Simulation summary

A (110) slab of tetragonal Ti4RuAg [No. 123] (film thickness 6.4 Å) was studied in r2SCAN+D3(BJ)-ATM, where its calculated band gap equals 0.0 eV.